Simulation summary

formula, space group, method, remark, net magnetic moment [μB per atom]
InSbSe, P-3m1, r2SCAN+rVV10, -, 0.00
Mn5Cr4O12, P-1, r2SCAN+U, the magnetic order is undecided, 0.19
BaAg3Cd2, P6/mmm, r2SCAN meta-GGA, -, 0.00
NaAuIn2, Cmcm, optB86b-vdW, -, 0.00
Hf3GeN, Cmcm, r2SCAN+rVV10, -, 0.00
MgSbF5, P21/c, r2SCAN meta-GGA, -, 0.00
Li4Sn3, Immm, r2SCAN meta-GGA, -, 0.00
stannite Cu2ZnSiTe4, I-42m, r2SCAN+rVV10, -, 0.00
AgCdAlTe3, I-42d, r2SCAN meta-GGA, -, 0.00
Zr2CuAs, P21/m, r2SCAN meta-GGA, -, 0.00
SbSe4I, C2/m, vdW-DF-cx, -, 0.00
TlCr(SO4)2, C2/m, r2SCAN+U, the magnetic order is undecided, 0.25